DFT results

At the HSE06 level, NbInO₄ in Cmmm, no. 65 shows a calculated smallest direct gap of 3.537 eV.
At the PBE+D3(BJ) level, a sheet of Mo2Nb2Se3Te5 shows a density of states within about 0.2 eV of the Fermi level of 0.440 states/eV per atom.
According to r2SCAN, Si₅C₄Ge in I-4m2, no. 119 has a volume of 11.9 Å³/atom.
According to revTPSS, Cd₄Te₃Se in P-43m, no. 215 has an electron effective mass of 0.07 m_e.